{"compound": "(101)-oriented α-cristobalite SiO2 with a single-silanol surface concentration of 4.9 × 10¹⁴ cm⁻²", "system": "N atom (in C16H41N4Nb; bonded to H, 2 C and Nb; donating an H bond to O; N-C 1.48 to 1.50 Å, N-Nb 2.29 Å) of reacted Nb(NtBu)(NEt2)3 (turned into C16H41N4Nb (with H2 from the slab, on O)), adsorbed at a surface density of 0.61 × 10¹⁴ per cm²", "method": "r2SCAN ΔSCF on r2SCAN+rVV10 geometries", "remark": "not checked against measurements; other products may be lower", "core-level N 1s binding-energy shift (relative to N bonded to 2 C and Nb in gaseous Nb(NtBu)(NEt2)3) [eV]": 2.16, "initial-state part of the N 1s shift (relative to N bonded to 2 C and Nb in gaseous Nb(NtBu)(NEt2)3) [eV]": 2.25, "final-state (screening) part of the N 1s shift (relative to N bonded to 2 C and Nb in gaseous Nb(NtBu)(NEt2)3) [eV]": -0.09}
{"compound": "β-Si3N4(0001) with 6.0 NH2 and 6.0 NH per nm²", "system": "N atom (in C10H24N3W; bonded to 2 C and W) of the adsorbed product of the step N-H* + W(NtBu)2(NMe2)2 → N-W(NtBu)2(NMe2)* + HNMe2, coverage 0.67 per nm²", "method": "HSE06 ΔSCF on r2SCAN+rVV10 geometries", "remark": "not checked against measurements; the product may have lower forms", "core-level N 1s binding-energy shift (relative to N bonded to 2 C and W in gaseous W(NtBu)2(NMe2)2) [eV]": -0.79}